Simulation summary

Q: What does RPBE//r²SCAN+rVV10 give for the reaction SiH2Cl2(g) + H* → SiH2Cl* + HCl(g) (exchange with a surface group; the molecule's Cl atom bonds to the surface group's H atom, and the rest of the molecule stays on the surface) at a surface N atom on H/GaN(000-1) (H-covered to 0.75 monolayer, 1.05 nm² periodic surface cell) (remark: not checked against measurements)?
A: The E_ads of the unreacted molecule (negative = bound) is -0.51 eV and the net reaction energy including product desorption, from separated reactants to separated products is 0.82 eV.

Q: What does r²SCAN+rVV10 give for the 6-cation-layer CeO2(100) slab (fluorite, Fm-3m) in vacuum (adsorbate: O as peroxide, atoms added per face per cell: 1, cell area: 29 Å²) (remark: not checked against measurements; the k-mesh can miss a band edge)?
A: The energy from the valence band maximum to the vacuum level (average of both surfaces) is 6.89 eV, the electron affinity averaged over both surfaces is 5.64 eV and the computed band-gap energy (counting any surface states) is 1.25 eV.